compound & symmetry & case & functional & remark & formation energy [eV] \\
\hline
Mg$_{17}$La$_2$ & No. 194 & neutral $\mathrm{V_{La}}$ (18-fold site), 38-atom cell, La-rich & PET-MAD-S 1.6 (machine-learned potential) & - & 2.73 \\
InGaPAs & P3m1 & neutral As vacancy (next to 3 Ga and 1 In), 32-atom cell, from the pure elements & GGA-PBE & - & 2.72 \\
InGa$_3$Al$_2$N$_6$ & No. 8 & neutral $\mathrm{V_{Al}}$ (site 2 of 2), 36-atom cell, from the pure elements & PBE+D3 & doubtful: it includes the strain energy of another functional's geometry & 9.19 \\
Ge3Sn2SiN8 & Pm & neutral H interstitial, 28-atom cell, from the pure elements & GGA-PBEsol & - & 0.90 \\
Ga$_3$P$_2$As & No. 156 & neutral $\mathrm{As_{P}}$ (site 1 of 2), 24-atom cell, from the pure elements & GGA-PBE & - & 0.18 \\
TaMoS$_2$Se$_2$ & No. 156 & neutral $\mathrm{V_{Se}}$ (next to 3 Mo), 24-atom cell, from the pure elements & PET-OMat-S (machine-learned potential) & doubtful: it includes the strain energy of another functional's geometry & 2.82 \\
Ag$_3$Cd & No. 194 & neutral $\mathrm{V_{Cd}}$, 24-atom cell, Ag-rich & DFT-LDA & doubtful: it includes the strain energy of another functional's geometry & 1.36 \\
CoNi$_2$Si$_6$ & No. 164 & neutral $\mathrm{Si_{Co}}$, 36-atom cell, from the pure elements & DFT-LDA & doubtful: it includes the strain energy of another functional's geometry & 3.55 \\
GeSb$_2$Se$_2$Te$_2$ & No. 160 & neutral $\mathrm{V_{Te}}$ (3-fold site), 28-atom cell, from the pure elements & rVV10 & - & 1.40 \\
TaNb$_2$C$_3$ & No. 139 & neutral $\mathrm{V_{C}}$ (next to 5 Nb and 1 Ta), 30-atom cell, from the pure elements & GGA-PBEsol & doubtful: it includes the strain energy of another functional's geometry & 0.35 \\
manganese telluride (MnTe) & No. 36 & neutral $\mathrm{N_{i}}$, 32-atom cell, Mn-rich & DFT-LDA & doubtful: it includes the strain energy of another functional's geometry & -0.21 \\
Cd3Be3S5Se & P3m1 & neutral S vacancy (site 3 of 5), 36-atom cell, from the pure elements & r²SCAN & - & 4.82 \\